DFT results

MS1 run on Ba2Pd4Sn3Bi (P-4m2) finished: mean atomic volume = 24.7 Å3/atom